{"formula": "Pd4AgAuSn2", "sg": "P4/mmm", "case": "1 + 1 superlattice", "xc": "GGA-PBEsol", "density of states within about 0.4 eV of the Fermi level [states/eV per atom]": 0.386}
{"formula": "Ag2BrI", "case": "nanosheet, bilayer, 180° twist, I above a hollow site", "xc": "rev-vdW-DF2", "remark": "doubtful", "ionization energy [eV]": 6.24}
{"formula": "Y3Sc3Zn2N2", "sg": "R-3m", "case": "1 + 1 superlattice", "xc": "HSE", "calculated band gap [eV]": 0.00}
{"formula": "orthorhombic SrCuO2", "xc": "HSE", "density of states within about 0.4 eV of the Fermi level [states/eV per atom]": 0.130}
{"formula": "MgP2", "sg": "I4122", "xc": "HSE", "elastic constant C44 [GPa]": 33.63, "Poisson's ratio (Hill average)": 0.284}
{"formula": "monoclinic HfTaTeSSe2", "sg": "Pm", "case": "superlattice, 1/1 stacking", "xc": "r2SCAN+rVV10", "formation energy [eV per atom]": -1.13}
{"formula": "monoclinic Sc4Mn2Fe2Si3Ge", "sg": "Pm", "case": "superlattice, 4/4 stacking", "xc": "HSE", "magnetic moment [μB per atom]": 1.08}
{"formula": "cubic CaZrO3", "sg": "Pm-3m", "xc": "SOGGA11-X", "calculated band gap [eV]": 7.08}
{"formula": "B82-Zr2Al", "sg": "P63/mmc", "xc": "rVV10", "remark": "doubtful: it includes the strain energy of another functional's geometry", "formation energy [eV per atom]": -0.35}
{"formula": "monoclinic TlRbLi2TeSe", "sg": "Pm", "case": "superlattice, 2/2 stacking", "xc": "GGA-PBEsol", "remark": "doubtful", "electron effective mass [electron masses]": 0.35}
{"formula": "Cd2ScN", "sg": "R-3m", "xc": "HISS+SOC", "calculated band gap [eV]": 0.00}
{"formula": "trigonal Sn2Zn2TeSSe2", "sg": "P3m1", "case": "superlattice, 2/2 stacking", "xc": "vdW-DF2", "density of states within about 0.4 eV of the Fermi level [states/eV per atom]": 0.108}